At the RPBE level, the Mg monomer at an A step (square microfacet) on Ni(111) shows a distance to the nearest Ni atom (at the step's foot) of 2.57 Å, a Bader charge (at the step's foot) of 1.30 e and a magnitude of its Hirshfeld spin moment (at the step's foot) of 0.06 μB.